Simulation summary

(0 0 1) SrCa19 surface (space group P4/mmm), outermost layer SrCa, subsurface 2 Ca; r²SCAN; E_vac − E_F: 2.6 eV
Ca2Ir2InSn3 (space group Cm), (100) surface, ending in Ca over InSn; r²SCAN; E_vac − E_F: 3.1 eV
(1 1 -1) SrNiRuO6 surface (space group C2), outermost layer 1.5 O (out of 2 O), subsurface Ru; r²SCAN+U; E_vac − E_F: 5.5 eV
ErRh3Si2 (space group Imma), (101) surface, ending in Rh over 2 Si; r²SCAN; E_vac − E_F: 4.6 eV
(1 0 3) BaSrZn surface (space group I4mm), outermost layer Ba, subsurface Zn; r²SCAN; E_vac − E_F: 2.6 eV
(0 1 1) La6Sn2Si surface (space group Amm2), outermost layer La, subsurface La and Si; r²SCAN; E_vac − E_F: 2.7 eV
(1 0 0) ErCoC2 surface (space group Amm2), outermost layer a half layer of Er, subsurface CoC2; r²SCAN; E_vac − E_F: 2.2 eV
(0 0 1) CeRh2P2 surface (space group P4/nmm), outermost layer a half layer of P, subsurface Rh; r²SCAN; E_vac − E_F: 5.5 eV
(10-11) CaCu5-type YbNi5 surface, outermost layer a half layer of Ni, subsurface Ni and Ni; r²SCAN; E_vac − E_F: 4.3 eV
(1 0 1) Y6Ru2In surface (space group Immm), outermost layer In, subsurface Ru; r²SCAN; E_vac − E_F: 3.9 eV
(2 0 -1) Nb12O29 surface (space group C2/m), outermost layer O (out of NbO), subsurface Nb (out of NbO2), 2 O (out of NbO2), Nb (out of NbO) and 2 O; r²SCAN; E_vac − E_F: 3.5 eV
(0001) Ti2InC surface (space group P63/mmc), outermost layer In, subsurface Ti; r²SCAN; E_vac − E_F: 4.1 eV
(1 0 0) MgPtSi surface (space group Pnma), outermost layer a half layer of Mg, subsurface a half layer of Mg and Pt; r²SCAN; E_vac − E_F: 3.4 eV
(0 0 1) V3Mn2Ru surface (space group P4/mmm), outermost layer a half layer of Ru, subsurface V; r²SCAN; E_vac − E_F: 3.7 eV
(1 1 0) PdAu4 surface (space group C2/m), outermost layer Au, subsurface Au and Pd; r²SCAN; E_vac − E_F: 5.1 eV
Hf6CN2 (space group P-31m), (10-10) surface, ending in Hf2N over Hf2C; r²SCAN; E_vac − E_F: 3.2 eV
CoGa4 (space group Im-3m), (110) surface, ending in half a plane of Ga over CoGa2; r²SCAN; E_vac − E_F: 4.2 eV
V2CrGe (space group P42/mmc), (100) surface, ending in half a plane of V over Cr2Ge; r²SCAN; E_vac − E_F: 3.9 eV
Sr5Al2As6 (space group Pbam), (010) surface, ending in Sr over As; r²SCAN+rVV10; E_vac − E_F: 2.0 eV
(1 1 2) BaIn4 surface (space group I4/mmm), outermost layer In, subsurface BaIn2; r²SCAN; E_vac − E_F: 3.6 eV
(0001) YMgTl surface (space group P-62m), outermost layer Mg3Tl2, subsurface Y3Tl; r²SCAN; E_vac − E_F: 3.9 eV
(1 1 1) ZrNi4Sn surface (space group F-43m), outermost layer 3 Ni, subsurface Zr; r²SCAN; E_vac − E_F: 4.8 eV
(0 0 1) MnN surface (space group Pmmn), outermost layer Mn, subsurface N; r²SCAN; E_vac − E_F: 4.0 eV
(01-12) Li2BaMg2Si2 surface (space group R-3m), outermost layer Li, subsurface Mg; r²SCAN; E_vac − E_F: 3.3 eV